Simulation summary

Calculations on La1 Nb1 O8 Sc1 Ta1 in No. 82 with PBE yield an electron effective mass of 2.48 m_0. With HSE06, we obtain for Mo at the Nb position in K1 Li4 Nb1 O5 in No. 2 (1/4 substitution) a computed largest Eg near the Fermi energy of 2.361 eV, a computed electronic gap between occupied and empty levels of 2.347 eV, a net spin magnetic moment per cell of 1 μ_B and a maximum local spin moment of 0.446 μ_B.